Computed values

Ba2GeSi in P2_1/m, No. 11 | r²SCAN | mean interband ε2 from 800 to 2500 nm 12
BaPt6Ga12 in R-3m, No. 166 | r²SCAN | absorption of a small sphere in water (400 to 700 nm) 12 μm²/μm³ | absorption of a small sphere in water (700 to 1350 nm) 3.4 μm²/μm³
RbMgMnCl5 in C2/c | HSE | theoretical band gap 5.72 eV
La4AgIn12 in Im-3m | r²SCAN | states at the Fermi level 0.44 per eV per atom